{"compound": "Rb₂Po₂O₅", "space_group": "P2₁/c", "method": "HSE06 with spin-orbit coupling", "CBM spin splitting (HSE06) [meV]": 0.000, "Eg (HSE06+SOC) [eV]": 1.32, "HSE06 spin splitting at the valence band maximum [meV]": 0.000, "HSE06 conduction-band-edge Rashba constant [eV Å]": 0.00, "HSE06 Rashba coefficient αR at the VBM [eV Å]": 0.00, "offset of the smallest direct gap above the band gap from the HSE06 hybrid functional with spin-orbit interaction [eV]": 0.00}
{"compound": "Li₂(BF₄)F", "space_group": "I4₁/amd", "method": "r2SCAN", "heat of formation [eV atom⁻¹]": -3.1}
{"compound": "nickel monoboride (NiB)", "space_group": "Cmcm", "method": "r²SCAN, from the optical spectrum", "intraband plasma frequency [eV]": 5.11}
{"compound": "LiY₂Si₂", "space_group": "P4/mbm", "method": "r²SCAN, for the best-conducting or the mean polarisation", "remark": "above a zero of ε1 at 0.99 eV that is too damped to count", "lowest plasmon energy (best-conducting or mean polarization) [eV]": 14.59}
{"compound": "ZrPI", "space_group": "R3̄m", "method": "r2SCAN", "CBM effective mass [m_0]": 1.13}
{"compound": "CaPO₃", "space_group": "C2/m", "method": "r²SCAN, of the electrons alone, at long wavelengths", "refractive index": 1.704, "optical anisotropy Δn": 0.048}
{"compound": "YBi₂S₄Br", "space_group": "C2/m", "method": "r²SCAN+rVV10", "theoretical density [g/cm³]": 5.96, "formation energy with respect to competing phases [meV atom⁻¹]": 14, "cohesive energy [eV atom⁻¹]": 4.04}
{"compound": "ordered In₀.₅Ga₀.₅S", "space_group": "P6₃mc", "method": "r2SCAN", "electron DOS mass [m_0]": 0.23, "effective electron mass mn* in the direction of lowest mass [m_0]": 0.21, "heaviest principal electron mass [m_0]": 0.29, "energy separation to the next conduction band at the CBM [eV]": 0.54, "hole DOS mass [m_0]": 1.64, "smallest principal effective mass of holes [m_0]": 0.24}
{"compound": "LiGaF₃", "space_group": "P1̄", "method": "r2SCAN", "heat of formation [eV atom⁻¹]": -2.8}
{"compound": "KBaCl₃", "space_group": "P3m1", "method": "HSE06", "heat of formation [eV atom⁻¹]": -2.5}
{"compound": "In₂TeCl₆", "space_group": "Fm3̄m", "system": "gap: HSE06, wavelength: 589, thickness: 500", "method": "r²SCAN+rVV10 with independent particles and HSE06's gap, at 589 nm", "refractive index n (λ = 589 nm)": 2.42, "double refraction for 589 nm light": 0.000}
{"compound": "C15 HfMo₂", "measured": "HfMo2 (phase not stated): density = 11.5 g/cm³ (approximate)", "method": "r2SCAN", "theoretical density [g/cm³]": 11.42, "formation energy with respect to competing phases [meV atom⁻¹]": -111, "D(EF) [per eV per atom]": 0.47}
{"compound": "PtTl₂", "space_group": "I4/mcm", "method": "r2SCAN", "theoretical density [g/cm³]": 14.81, "formation energy with respect to competing phases [meV atom⁻¹]": 17, "cohesive energy [eV atom⁻¹]": 3.38, "D(EF) [per eV per atom]": 0.33}
{"compound": "BaAlGe", "space_group": "P63/mmc", "method": "rev-vdW-DF2", "heat of formation [eV atom⁻¹]": -0.5}
{"compound": "CaPdGa₃", "space_group": "Cmcm", "method": "phonons alone in r²SCAN, at 300 K", "mean free path of conduction electrons at 300 K with the r2SCAN meta-GGA [nm]": 11.3}
{"compound": "bismuth selenide (Bi₂Se₃)", "space_group": "P3̄m1", "measured": "Bi2Se3 (R-3m): formation enthalpy = -33.5 kcal/mol, or -0.291 eV/atom (298 K, high-temperature calorimetry)", "method": "r²SCAN+rVV10", "heat of formation [eV atom⁻¹]": -0.4}